Calculated properties

r²SCAN+rVV10 shifted to the HSE06 gap run on C₁₂H₁₂FeO₆ [P2₁/c, no. 14] finished: refractive index at long wavelengths = 2.76, electronic permittivity = 7.63, birefringence at long wavelengths = 2.229, birefringence at 589 nm = 1.612, onset of direct absorption at 1 per μm = 1.28 eV, calculated onset above band gap = 0.04 eV
r²SCAN+rVV10 shifted to the HSE06 gap run on C₁₂H₈O₂S [P2₁, no. 4] finished: refractive index at long wavelengths = 1.81, electronic permittivity = 3.29, refractive index at 589 nm = 1.86, birefringence at long wavelengths = 0.267, birefringence at 589 nm = 0.298, Abbe number = 23
r²SCAN+rVV10 shifted to the HSE06 gap run on barium trisulfide [Aea2, no. 41] finished: refractive index at long wavelengths = 2.19, electronic permittivity = 4.79, refractive index at 589 nm = 2.31, birefringence at long wavelengths = 0.137, birefringence at 589 nm = 0.152, onset of direct absorption at 1 per μm = 2.65 eV
r²SCAN shifted to the HSE06 gap+SOC run on BiSnO₂F [P2₁/m, no. 11] finished: refractive index at long wavelengths = 2.29, electronic permittivity = 5.23, refractive index at 589 nm = 2.45, birefringence at long wavelengths = 0.062, birefringence at 589 nm = 0.150, onset of direct absorption at 1 per μm = 2.71 eV
r²SCAN+rVV10 shifted to the HSE06 gap run on RbInSe2 [C2/c] finished: refractive index at long wavelengths = 2.20, electronic permittivity = 4.83, refractive index at 589 nm = 2.35, birefringence at long wavelengths = 0.023, birefringence at 589 nm = 0.058, onset of direct absorption at 1 per μm = 2.64 eV
r²SCAN+rVV10 shifted to the HSE06 gap run on TlAlPo₂ [I4/mcm, no. 140] finished: refractive index at long wavelengths = 3.58, electronic permittivity = 12.8, refractive index at 589 nm = 4.31, birefringence at long wavelengths = 0.007, birefringence at 589 nm = 0.454, onset of direct absorption at 1 per μm = 1.02 eV
r²SCAN+rVV10 shifted to the HSE06 gap run on NaIn(IO₃)₄ [P2₁/c, no. 14] finished: refractive index at long wavelengths = 2.02, electronic permittivity = 4.07, refractive index at 589 nm = 2.07, birefringence at long wavelengths = 0.186, birefringence at 589 nm = 0.203, Abbe number = 25
r²SCAN+rVV10 shifted to the HSE06 gap run on SiC₆N₄H₈F₆ [Cmmm, no. 65] finished: refractive index at long wavelengths = 1.63, electronic permittivity = 2.66, refractive index at 589 nm = 1.66, birefringence at long wavelengths = 0.319, birefringence at 589 nm = 0.350, Abbe number = 33
r²SCAN shifted to the HSE06 gap run on Tl₃LaO₆ [P2₁/m, no. 11] finished: refractive index at long wavelengths = 2.45, electronic permittivity = 6.02, refractive index at 589 nm = 2.70, birefringence at long wavelengths = 0.094, birefringence at 589 nm = 0.173, onset of direct absorption at 1 per μm = 1.49 eV
r²SCAN+rVV10 shifted to the HSE06 gap run on C₁₄H₁₂O₂S₂ [P-1, no. 2] finished: refractive index at long wavelengths = 1.86, electronic permittivity = 3.46, refractive index at 589 nm = 1.91, birefringence at long wavelengths = 0.225, birefringence at 589 nm = 0.250, Abbe number = 23
r²SCAN shifted to the HSE06 gap run on double perovskite Ba₂ScSbO₆ finished: refractive index at long wavelengths = 1.97, electronic permittivity = 3.87, refractive index at 589 nm = 2.00, Abbe number = 44, onset of direct absorption at 1 per μm = 6.15 eV, calculated onset above band gap = 0.81 eV
r²SCAN+rVV10 shifted to the HSE06 gap run on C3H8ClNO4 [P21/c] finished: refractive index at long wavelengths = 1.58, electronic permittivity = 2.49, refractive index at 589 nm = 1.59, birefringence at long wavelengths = 0.024, birefringence at 589 nm = 0.025, Abbe number = 77
r²SCAN+rVV10 shifted to the HSE06 gap run on C₉H₅AsS₂ [P2₁/c, no. 14] finished: refractive index at long wavelengths = 2.15, electronic permittivity = 4.63, refractive index at 589 nm = 2.45, birefringence at long wavelengths = 0.614, birefringence at 589 nm = 0.707, onset of direct absorption at 1 per μm = 2.31 eV
r²SCAN+U shifted to the HSE06 gap run on CsHgNiF₆ [Imma, no. 74] finished: refractive index at long wavelengths = 1.65, electronic permittivity = 2.72, refractive index at 589 nm = 1.68, birefringence at long wavelengths = 0.101, birefringence at 589 nm = 0.115, Abbe number = 28
r²SCAN+rVV10 shifted to the HSE06 gap run on BaAg₂Te₂ [P-3m1, no. 164] finished: refractive index at long wavelengths = 2.80, electronic permittivity = 7.86, refractive index at 589 nm = 3.29, birefringence at long wavelengths = 0.049, birefringence at 589 nm = 0.071, onset of direct absorption at 1 per μm = 1.89 eV
r²SCAN shifted to the HSE06 gap run on Rb₄GeO₄ [P2₁/c, no. 14] finished: refractive index at long wavelengths = 1.65, electronic permittivity = 2.74, refractive index at 589 nm = 1.68, birefringence at long wavelengths = 0.008, birefringence at 589 nm = 0.009, Abbe number = 40